First-principles data

Within r²SCAN+rVV10, a freestanding Hf0.5Zr0.5O2 membrane with (111) faces and 5 cation layers, derived from the monoclinic P21/c polymorph (layered Hf/Zr ordering, 2 adsorbed H2O per face, 49 Å² surface cell) (remark: not checked against measurements; sensitive to the arrangement of H) is found to have a mean bond length of OH bound to 1 cation (at the face with the lower vacuum level) of 2.08 Å, a mean Bader charge of OH bound to 1 cation (at the face with the lower vacuum level) of -0.68 e, a mean bond length of OH bound to 2 cations (at the face with the lower vacuum level) of 2.12 Å, a mean Bader charge of OH bound to 2 cations (at the face with the lower vacuum level) of -0.67 e, a mean bond length of H2O bound to 1 cation (at the face with the lower vacuum level) of 2.20 Å and a mean Bader charge of H2O bound to 1 cation (at the face with the lower vacuum level) of 0.00 e. Within r²SCAN+rVV10, an unsupported r-HfO2(111) film (R3, 5 cation layers) (indexed on a 5.1 × 5.1 × 5.1 Å cell, with 4 H2O taken up on each face per 44 Å² cell, faces named by its polarization as cut) (remark: not checked against measurements; the film left that phase as it relaxed, and what it became depends on the search) is found to have a mean bond length of OH bound to 1 cation (at the polarization's negative face) of 2.09 Å, a mean Bader charge of OH bound to 1 cation (at the polarization's negative face) of -0.68 e, a mean bond length of OH bound to 2 cations (at the polarization's negative face) of 2.21 Å, a mean Bader charge of OH bound to 2 cations (at the polarization's negative face) of -0.70 e, a mean Bader charge of H2O bound to no cations (at the polarization's negative face) of -0.01 e and a mean bond length of H2O bound to 1 cation (at the polarization's negative face) of 2.31 Å. Within r²SCAN+rVV10, a slab model of the orthorhombic Pca21 ZrO2 (011) surface (free-standing, 8 cation layers) (1 by 2 cell, polar axis c, positive face takes up 1 OH⁻ and negative face an equal number of H⁺ per 76 Å² cell) (remark: not checked against measurements) is found to have a mean bond length of OH bound to 1 cation (at the polarization's positive face) of 1.95 Å and a mean Bader charge of OH bound to 1 cation (at the polarization's positive face) of -0.64 e. a (010)-oriented freestanding β-Ga2O3 (C2/m) film 10 cation layers thick (NH3 adsorbed on both surfaces at 2 per 69 Å² each, indexed to lattice parameters 12.2, 3.0 and 5.8 Å) was studied in r²SCAN+rVV10 (remark: not checked against measurements), where its mean bond length of OH bound to 1 cation (at the surface) equals 1.89 Å, its mean Bader charge of OH bound to 1 cation (at the surface) equals -0.69 e, its mean bond length of OH bound to 2 cations (at the surface) equals 1.98 Å and its mean Bader charge of OH bound to 2 cations (at the surface) equals -0.65 e.